DFT results

compound  symmetry  theory  result
Ca₃Pt₆Al₂  Im3̄m, No. 229  DFT (r2SCAN)  magnetization 0.017 T; spin polarisation at the Fermi level 1 %
Ba₂AlTiTe₅  Cmc2₁, No. 36  r²SCAN+rVV10  magnetization 0.038 T
LaZrIn₂  Pmmm, No. 47  DFT (r2SCAN)  magnetization 0.034 T; spin polarisation at the Fermi level 9 %
ordered NpBr₀.₅Cl₂.₅  Pm, No. 6  r²SCAN+U  magnetization 0.44 T